Calculated properties

* tetragonal MnSe4SiTl2 (#121): r²SCAN+rVV10 average Bader charge of Tl 0.57 e, average Bader charge of Mn 1.12 e, average Bader charge of Si 2.17 e, average Bader charge of Se -1.11 e
* monoclinic Br4GeTl2 (#12): r²SCAN+rVV10 average Bader charge of Tl 0.69 e, average Bader charge of Ge 1.01 e, average Bader charge of Br -0.60 e